Simulation summary

Crystal & System & Theory & Remark & Result \\
\hline
S diffusion along the coincidence interface of Rh(111) with Ti-terminated TiN(111) & matched at 16:13 surface cells, rotated by 13.9°, TiN strained by -0.4% and -0.4% & RPBE & the same calculation in r2SCAN missed its lab check; an idealized interface; may depend on the cell's width & activation energy for migration of the S–vacancy pair on Rh sites along [$\bar{1}$01] 1.82 eV; activation energy for migration of the S–vacancy pair on Rh sites along [1$\bar{2}$1] 1.82 eV \\
S interface diffusion at the Rh(111) ∥ α-Al$_{2}$O$_{3}$(0001) CSL interface (Al-terminated) & coincidence-site match of 3:1 surface cells, θ = 30°, Al$_{2}$O$_{3}$ strain -2.2%, -2.2% & RPBE & the same calculation in r2SCAN missed its lab check; an idealized interface; the cell's two interfaces act on each other across the thin layer & activation energy for migration of the S–vacancy pair on Rh sites along [$\bar{1}$01] 1.07 eV; activation energy for migration of the S–vacancy pair on Rh sites along [1$\bar{2}$1] 1.07 eV; energy barrier for S interstitial or interstitialcy migration along [$\bar{1}$01] 0.78 eV; energy barrier for S interstitial or interstitialcy migration along [1$\bar{2}$1] 0.78 eV \\